First-principles data

Calculations on the (010) face of MgPdGa [#62] (8.3-Å-thick slab) with GAM yield a vacuum work function of 3.97 eV.